1. zinc blende BP, carriers: holes: a model fitted to full electron-phonon transport (PBEsol, on bands fitted to HSE06's, with spin-orbit coupling) maximum p-type power factor (direction-averaged, from a model fitted to full matrix elements) 120.0 μW/(cm K²)
2. WB2Se3S [P3m1]: a model fitted to full electron-phonon transport (PBEsol, on bands fitted to HSE06's) maximum p-type power factor (direction-averaged, from a model fitted to full matrix elements) 19 μW/(cm K²)